Task: estimate the r²SCAN result for Cl substituting for S (5-fold site) in CaScCuS3 [Cmcm] (1 in 18).
Answer: unit cell dimension a 3.745 angstrom, b-axis lattice constant 12.52 angstrom, lattice constant c 9.775 angstrom, average distance from the dopant atom to the nearest neighboring atom 2.490 angstrom and per-atom volume change ΔV/V_0 0.641 %